DFT results

| compound | symmetry | case | method | remark | energy of formation [eV] |
|---|---|---|---|---|---|
| GeSi11 | P3m1, trigonal | neutral interstitial Ge, Si-rich limit, 48-atom supercell | MACE-MPA-0 (machine-learned potential) | - | 3.0 |
| NiVSi | F-43m, cubic | neutral Ni-on-vanadium antisite defect, 24-atom supercell, referenced to the pure elements | PBE | - | 0.0 |
| CrVS4 | P-6m2 | neutral Cr-on-V antisite, 24-atom cell, from the pure elements | LDA | doubtful: it includes the strain energy of another functional's geometry | 0.5 |
| nickel monosilicide | Pmmn, orthorhombic | neutral vacant Si site, Ni-rich limit, 32-atom supercell | SevenNet-0 (machine-learned potential) | doubtful: it relaxed to a cell whose proportions differ from the given one's by over 8% | 0.2 |
| HfSSe | P3m1, trigonal | neutral vacant Hf site, 27-atom supercell, referenced to the pure elements | PBE+D3(BJ) | - | 7.1 |
| Al4GaP5 | I-4, tetragonal | neutral vacant P site (next to 4 Al), 30-atom supercell, referenced to the pure elements | PET-OMat-S (machine-learned potential) | - | 3.8 |
| Zn4MgO5 | R-3m, rhombohedral | neutral vacant Mg site, 40-atom supercell, referenced to the pure elements | r2SCAN | doubtful: it includes the strain energy of another functional's geometry | 7.7 |
| wurtzite MgO | P63mc | neutral O interstitial, 48-atom cell, O-rich | optB88-vdW | doubtful: it includes the strain energy of another functional's geometry | 1.3 |
| BiAu2 | Fd-3m, cubic | neutral Au-on-Bi antisite defect, Bi-rich limit, 24-atom supercell | PBE | doubtful | 1.0 |
| Fe3Mn5 | I4/mmm, tetragonal | neutral vacant Fe site (next to 2 Fe and 10 Mn), Mn-rich limit, 32-atom supercell | MACE-MPA-0 (machine-learned potential) | - | 2.2 |
| H4NF-I | - | neutral vacant H site (site 2 of 2), 36-atom supercell, referenced to the pure elements | r2SCAN | - | 3.1 |
| W2SSe3 | P3m1, trigonal | neutral Se-on-W antisite defect (next to 6 Se), 24-atom supercell, referenced to the pure elements | LDA | doubtful: it includes the strain energy of another functional's geometry | 5.0 |
| Al4GaSb5 | Cm, monoclinic | neutral interstitial Ga, 30-atom supercell, referenced to the pure elements | MACE-MPA-0 (machine-learned potential) | - | 1.2 |
| W2SSe2Te | P3m1, trigonal | neutral vacant Te site, 24-atom supercell, referenced to the pure elements | LDA | doubtful: it includes the strain energy of another functional's geometry | 2.2 |
| Al2NP | P3m1, trigonal | neutral vacant P site, biaxially strained by -2% in the (0001) plane (ordered-cell indices), supercell of 36 atoms, chemical potentials of the pure elements | PW91 | doubtful: it includes the strain energy of another functional's geometry | 0.3 |
| MoTe2 | P21/m | neutral Te vacancy (site 1 of 4), 24-atom cell, Mo-rich | PBE+D3(BJ) | - | 2.7 |
| InGaZnO4 | R3m | neutral Ga vacancy, 28-atom cell, from the pure elements | PBEsol | - | 8.6 |
| KLaTi2O6 | P4/mmm | neutral Ti vacancy, 40-atom cell, from the pure elements | r2SCAN | doubtful: it includes the strain energy of another functional's geometry | 16.0 |
| GeBiSbTe4 | R3m, rhombohedral | neutral vacant Sb site, 28-atom supercell, referenced to the pure elements | rVV10 | - | 1.4 |
| Al2GaPAs2 | P3m1, trigonal | neutral Al-on-As antisite defect (next to 1 Al and 3 Ga), 24-atom supercell, referenced to the pure elements | PET-MAD-S 1.6 (machine-learned potential) | - | 3.2 |
| ZrPCl | P3m1, trigonal | neutral vacant Cl site, referenced to the elemental phases, 27 atoms per supercell, biaxial ε∥ = +0.8% in (0001) | SevenNet-l3i5 (machine-learned potential) | doubtful: it includes the strain energy of another functional's geometry | 3.1 |
| Ge5SiN8 | Pm, monoclinic | neutral Cu interstitial defect, 28-atom supercell, referenced to the pure elements | PBEsol | - | 3.0 |
| NbSi3C4 | P3m1 | neutral Si vacancy (site 3 of 3), 32-atom cell, from the pure elements | r2SCAN | - | 6.1 |
| CaMg3O8 | R-3 | neutral Ca-on-Mg antisite, 24-atom cell, from the pure elements | MACE-MPA-0 (machine-learned potential) | - | -0.3 |